First-principles data

HSE06-D3(BJ)//r²SCAN+rVV10 with a ωB97M-V cluster correction run on α-cristobalite SiO2(101) with 4.9 single silanols per nm², reaction O-MoCl4* + GeH4 → O-MoHCl3* + GeH3Cl (ligand swap with a co-reactant; following O-H* + MoCl5 → O-MoCl4* + HCl; the grafted Mo is bonded to one O of the surface), 1.63 nm² cell (remark: not checked against measurements) finished: barrier height referenced to the adsorbed state = 0.77 eV, transition state energy with respect to the isolated reactants = 0.59 eV, reverse activation barrier measured from the adsorbed final state = 1.06 eV, energetic span δE, max(E_j − E_i) with state j after state i, desorption included = 0.77 eV
PBEsol ΔSCF on r²SCAN+rVV10 geometries run on pristine surface of amorphous InGaZnO4, C atom (bonded to O and W, and to O of the surface) of intact adsorbed W(CO)6, coverage 0.86 per nm² (remark: its lab check passed, but had no case like this; one small patch, and a learned potential made the glass; a bond of the surface opens; less sure, as electrons probably drifted into a level that the hole pulls down) finished: E_B(C 1s) (adsorbate-free surface E_vac = 0, calibrated to one experimental line) = 293.55 eV